Simulation summary

r2SCAN meta-GGA gives Ni₈PdS₈ (#225) a bulk modulus of 103 GPa.